triclinic W<sub>2</sub>La<sub>2</sub>O<sub>9</sub>
functional: DFT-HSE06
theoretical min. direct gap: 4.63 eV
mass per unit volume: 7.44 g/cm3
E<sub>hull</sub> (compound itself excluded from the hull): -5 meV atom⁻¹

Cs<sub>6</sub>Sb<sub>2</sub>Se<sub>7</sub> (P2<sub>1</sub>/m, monoclinic)
functional: HSE06+D3
theoretical min. direct gap: 2.14 eV
bandgap calculated with spin–orbit coupling (SOC): 2.08 eV
mass per unit volume: 4.51 g/cm3
E<sub>hull</sub> (compound itself excluded from the hull): 19 meV atom⁻¹

EuBO<sub>3</sub> (P2<sub>1</sub>/m, monoclinic)
functional: DFT-HSE06
theoretical min. direct gap: 2.82 eV

CsCuMo3O10 (P21/m)
functional: DFT-HSE06
theoretical min. direct gap: 2.14 eV
mass per unit volume: 4.68 g/cm3
E<sub>hull</sub> (compound itself excluded from the hull): 30 meV atom⁻¹

KNa<sub>3</sub>GeNb<sub>2</sub>TeO<sub>12</sub> (R3, rhombohedral)
functional: DFT-r2SCAN
theoretical min. direct gap: 3.27 eV

Rh<sub>3</sub>LaO<sub>6</sub> (C2/m, monoclinic)
functional: DFT-HSE06
theoretical min. direct gap: 3.46 eV

VCr<sub>2</sub>BO<sub>6</sub> (Pna2<sub>1</sub>, orthorhombic)
functional: DFT-HSE06
theoretical min. direct gap: 3.19 eV

GeAsS<sub>3</sub>F (C2/m, monoclinic)
functional: r2SCAN+rVV10
theoretical min. direct gap: 2.50 eV
bandgap calculated with spin–orbit coupling (SOC): 2.38 eV

MgBe<sub>2</sub>P<sub>2</sub>O<sub>8</sub> (R3, rhombohedral)
functional: DFT-HSE06
theoretical min. direct gap: 7.53 eV

FeMgTbBaO<sub>5</sub> (P4mm, tetragonal)
functional: DFT-HSE06
remark: 4f levels left out
theoretical min. direct gap: 3.81 eV

chalcopyrite LiInTe2 (I-42d)
functional: DFT-HSE06
theoretical min. direct gap: 2.32 eV
bandgap calculated with spin–orbit coupling (SOC): 2.02 eV
experiment: band gap = 1.5 eV (tetragonal, direct), band gap = 1.46 eV (chalcopyrite)

SrO<sub>2</sub> (I4/mmm, tetragonal)
functional: DFT-HSE06
theoretical min. direct gap: 4.59 eV
bandgap calculated with spin–orbit coupling (SOC): 4.58 eV
mass per unit volume: 4.73 g/cm3
E<sub>hull</sub> (compound itself excluded from the hull): 27 meV atom⁻¹
experiment: density = 4.71 g/cm³ (tetragonal, X-ray density)